the gas-phase dissociation ZnF(acac)⁻ → ZnF + acac⁻, acac: acetylacetonato by ωB97M-V//ωB97X-D3(BJ) (remark: not checked against measurements) → D(0 K) 1.86 eV
unimolecular decomposition InHBr2⁻ → H⁻ + InBr2 in vacuum by ωB97M-V//ωB97X-D3(BJ) (remark: not checked against measurements) → D(0 K) 3.82 eV
the gas-phase dissociation NH2I⁺ → NH2 + I⁺ by ωB97M-V//ωB97X-D3(BJ) (remark: not checked against measurements) → D(0 K) 3.18 eV
gas-phase dissociation H2SO4⁻ (in loosely held pieces) → SO2(OH) + OH⁻, parent molecule: sulfuric acid by ωB97M-V//ωB97X-D3(BJ) (remark: not checked against measurements) → D(0 K) 3.96 eV
cleavage of free C5F10O⁺ into CF3C(O)C(CF3)2 and F with the charge retained on the F fragment, parent molecule: perfluoro(3-methyl-2-butanone) by ωB97M-V//ωB97X-D3(BJ) (remark: not checked against measurements) → D(0 K) 10.71 eV
gas-phase dissociation Rh(Me-amd)(cod)⁺ → Rh(Me-amd) + cod⁺, Me-amd: N,N'-dimethylacetamidinato, cod: 1,5-cyclooctadiene by ωB97M-V//ωB97X-D3(BJ) (remark: not checked against measurements; a ground state's spin is unsure) → D(0 K) 5.66 eV
reaction TeCl⁺(g) → Te⁺(g) + Cl(g) by ωB97M-V//ωB97X-D3(BJ) (remark: not checked against measurements) → D(0 K) 2.76 eV
the gas-phase dissociation LaCl3(PH3)⁻ → LaCl3⁻ + PH3 by ωB97M-V//ωB97X-D3(BJ) (remark: not checked against measurements) → D(0 K) 0.24 eV
unimolecular decomposition WO2⁻ → O⁻ + WO in vacuum by ωB97M-V//ωB97X-D3(BJ) (remark: not checked against measurements; a ground state's spin is unsure) → D(0 K) 7.27 eV
SiCl⁺ + NH2 dissociation channel of isolated SiCl(NH2)⁺ by ωB97M-V//ωB97X-D3(BJ) (remark: not checked against measurements) → D(0 K) 2.68 eV
gas-phase dissociation ScCl3(OMe2)⁺ → ScCl2(OMe2)⁺ + Cl by ωB97M-V//ωB97X-D3(BJ) (remark: not checked against measurements) → D(0 K) 1.27 eV
gas-phase dissociation Mo(vinyl)F5⁺ (rearranged) → Mo(vinyl)F4⁺ + F by ωB97M-V//ωB97X-D3(BJ) (remark: not checked against measurements) → D(0 K) 4.07 eV
the gas-phase dissociation SiH3(OPh)⁺ → SiH3⁺ + OPh by ωB97M-V//ωB97X-D3(BJ) (remark: not checked against measurements) → D(0 K) 3.73 eV
gas-phase dissociation Si(NEt2)⁻ → Si + NEt2⁻ by ωB97M-V//ωB97X-D3(BJ) (remark: not checked against measurements; a ground state's spin is unsure; more diffuse functions might bind the anion more) → D(0 K) 3.28 eV
gas-phase dissociation InMe2(CH2Ph)⁺ → InMe(CH2Ph)⁺ + CH3 by ωB97M-V//ωB97X-D3(BJ) (remark: not checked against measurements) → D(0 K) 1.47 eV
gas-phase dissociation SnCpMe3⁻ (rearranged) → SnMe3 + Cp⁻ by ωB97M-V//ωB97X-D3(BJ) (remark: not checked against measurements) → D(0 K) 0.69 eV
reaction SnCl(NH2)⁺(g) → SnCl(g) + NH2⁺(g) by ωB97M-V//ωB97X-D3(BJ) (remark: not checked against measurements) → D(0 K) 5.32 eV
the gas-phase dissociation GeCl3(OAc)⁺ → GeCl2(OAc)⁺ + Cl by ωB97M-V//ωB97X-D3(BJ) (remark: not checked against measurements) → D(0 K) 0.83 eV
the gas-phase dissociation RuCl(CO)3⁺ → Ru(CO)3⁺ + Cl by ωB97M-V//ωB97X-D3(BJ) (remark: not checked against measurements) → D(0 K) 2.77 eV
gas-phase dissociation Mo(NtBu)Br2⁻ → MoBr2⁻ + NtBu by ωB97M-V//ωB97X-D3(BJ) (remark: not checked against measurements; a ground state's spin is unsure) → D(0 K) 3.90 eV
formation of TaCl3Br⁺ by gas-phase elimination of atomic Br from the rearranged molecular ion TaCl3Br2⁺ by ωB97M-V//ωB97X-D3(BJ) (remark: not checked against measurements) → D(0 K) 0.43 eV
cleavage of free SiFClI⁺ into SiClI and F with the charge retained on the F fragment by ωB97M-V//ωB97X-D3(BJ) (remark: not checked against measurements) → D(0 K) 14.23 eV
gas-phase dissociation ZnMe(O2CH)⁻ → Zn(O2CH)⁻ (rearranged) + CH3 by ωB97M-V//ωB97X-D3(BJ) (remark: not checked against measurements) → D(0 K) 1.27 eV
gas-phase dissociation Htfac⁺ (rearranged) → CF3C(OH)CHCO⁺ + CH3, parent molecule: trifluoroacetylacetone (enol) by ωB97M-V//ωB97X-D3(BJ) (remark: not checked against measurements) → D(0 K) 1.37 eV
gas-phase dissociation Y(vinyl)Cl2⁺ (rearranged) → YCl2 + C2H3⁺ by ωB97M-V//ωB97X-D3(BJ) (remark: not checked against measurements) → D(0 K) 3.30 eV
H⁻ + CH2FCF2 dissociation channel of the weakly bound gas-phase adduct CH2FCHF2⁻, parent molecule: 1,1,2-trifluoroethane by ωB97M-V//ωB97X-D3(BJ) (remark: not checked against measurements; the ion is at best metastable) → D(0 K) 3.05 eV
gas-phase dissociation GaH(OtBu)⁻ → GaH⁻ + OtBu by ωB97M-V//ωB97X-D3(BJ) (remark: not checked against measurements) → D(0 K) 3.83 eV
gas-phase dissociation HNEt2⁺ → NEt2 + H⁺, parent molecule: diethylamine by ωB97M-V//ωB97X-D3(BJ) (remark: not checked against measurements) → D(0 K) 9.43 eV
dissociation of gaseous Mo(CO)4(PF3)⁻ into Mo(CO)4 and PF3⁻ by ωB97M-V//ωB97X-D3(BJ) (remark: not checked against measurements) → D(0 K) 3.86 eV
HfCl2(NH2)⁺ + NH2 dissociation channel of isolated HfCl2(NH2)2⁺ by ωB97M-V//ωB97X-D3(BJ) (remark: not checked against measurements) → D(0 K) 2.49 eV
reaction Mo(OH)4⁺(g) → Mo(OH)3(g) + OH⁺(g) by ωB97M-V//ωB97X-D3(BJ) (remark: not checked against measurements) → D(0 K) 9.43 eV
the gas-phase dissociation Ir(thd)(CO)⁻ → Ir(CO) + thd⁻, thd: 2,2,6,6-tetramethyl-3,5-heptanedionato by ωB97M-V//ωB97X-D3(BJ) (remark: not checked against measurements) → D(0 K) 2.45 eV